First-principles data

the gas-phase oxidative addition Ru(chd)(CO)2 + H2 → RuH2(chd)(CO)2, chd: 1,3-cyclohexadiene by r²SCAN-D4//ωB97X-D3(BJ) (remark: the same calculation in ωB97M-V missed its lab check on activation energies; a lower saddle may exist) -> transition-state enthalpy at 298 K (relative to the separated reactants, singlet path, step 2 of 2) -46.9 kJ/mol
O-atom transfer VOCl$_3$(g) + CO(g) → VCl$_3$(g) + CO$_2$(g) by r²SCAN-D4//ωB97X-D3(BJ) (remark: the same calculation in ωB97M-V missed its lab check on activation energies; spin-contaminated; part of the path wasn't followed, so the barrier may be higher) -> transition-state enthalpy at 298 K (relative to the separated reactants, singlet path) 110.4 kJ/mol
ligand-exchange pathway from Al(C$_2$H$_5$)$_3$ + AlH$_3$ to AlH(C$_2$H$_5$)$_2$ + AlH$_2$(C$_2$H$_5$) in the gas phase by r²SCAN-D4//ωB97X-D3(BJ) (remark: not checked against measurements) -> transition-state enthalpy at 298 K (relative to the separated reactants, singlet path, step 2 of 2) -74.0 kJ/mol
gas-phase oxidative addition Ir(MeCp) + CH4 → IrH(MeCp)(CH3) by CCSD(T)//ωB97X-D3(BJ) (remark: the same calculation in ωB97M-V missed its lab check on activation energies; a lower saddle may exist; one step's saddle wasn't found in DFT; strong spin-orbit coupling is left out; its basis overbinds saddles with such heavy atoms, so the barrier is probably too low) -> transition-state enthalpy at 298 K (relative to the separated reactants, singlet path, step 2 of 2) -65.3 kJ/mol